First-principles data

## single MoS₂ sheet, one impact of a neutral 25 eV F atom, incident along the normal, aimed at a point 0.1 Å from the highest Mo atom, on a line that passes 1.77 Å from S at the top and 1.80 Å from S at the top, slab at 0 K, at the moment of the greatest force on the projectile
r2SCAN+rVV10 on r2SCAN geometries results
remark: not checked against measurements; one trajectory, not a mean
E_pot − E_pot(slab at rest, projectile at ∞): 19.46 eV

## bare Si0.5Ge0.5(100), with buckled dimers (p(2×2)), one impact of a neutral 50 eV Ar atom, incident at 55° from the normal, on a line that passes 1.65 Å from Ge at the top and 1.99 Å from Ge 1.5 Å below the top, slab at 0 K, at the moment of the greatest force on the projectile
r2SCAN results
remark: not checked against measurements; one trajectory, not a mean
E_pot − E_pot(slab at rest, projectile at ∞): 10.73 eV

## (100)-oriented Ge slab with a 2×1 reconstruction and every dimer atom singly terminated by Cl, one impact of a neutral 25 eV Ar atom, perpendicular incidence, target point 0.1 Å from the highest Ge, line 0.70 Å from Cl lying 2.0 Å above the top and 0.10 Å from Ge lying at the top, substrate at 0 K, snapshot at the projectile's force maximum
r2SCAN+rVV10 on r2SCAN geometries results
remark: not checked against measurements; one trajectory, not a mean
E_pot − E_pot(slab at rest, projectile at ∞): 11.50 eV

## fluorinated monoclinic HfO₂(-111) at a coverage of 18.3 F nm⁻², one impact of a neutral 25 eV Xe atom, perpendicular incidence, target point 0.1 Å from the highest Hf, line 0.54 Å from F lying 1.8 Å above the top and 0.10 Å from Hf lying at the top, substrate at 0 K, snapshot at the projectile's force maximum
r2SCAN results
remark: not checked against measurements; one trajectory, not a mean
E_pot − E_pot(slab at rest, projectile at ∞): 13.12 eV

## (100)-oriented Si slab with a 2×1 reconstruction and every dimer atom singly terminated by Br, one impact of a neutral 25 eV Cl atom, perpendicular incidence, target point 0.1 Å from the highest Si, line 0.77 Å from Br lying 2.1 Å above the top and 0.10 Å from Si lying at the top, substrate at 0 K, snapshot at the projectile's force maximum
r2SCAN+rVV10 on r2SCAN geometries results
remark: not checked against measurements; one trajectory, not a mean
E_pot − E_pot(slab at rest, projectile at ∞): 12.61 eV

## free-standing single-layer graphene, one impact of a neutral 15 eV Ar atom, incident along the normal, aimed at a point 0.1 Å from the highest C atom, on a line that passes 0.10 Å from C at the top and 1.36 Å from C at the top, slab at 0 K, at the moment of the greatest force on the projectile
r2SCAN+rVV10 on r2SCAN geometries results
remark: not checked against measurements; one trajectory, not a mean
E_pot − E_pot(slab at rest, projectile at ∞): 8.30 eV

## β-Si₃N₄(0001) with surface densities of 6.0 nm⁻² for NH₂ and 6.0 nm⁻² for NH, one impact of a neutral 50 eV Ar atom, incident along the normal, aimed at a point 0.1 Å from the highest Si atom, on a line that passes 0.52 Å from H 0.9 Å above the top and 0.98 Å from N at the top, slab at 0 K, at the moment of the greatest force on the projectile
PBEsol on r2SCAN geometries results
remark: not checked against measurements; one trajectory, not a mean
E_pot − E_pot(slab at rest, projectile at ∞): 22.09 eV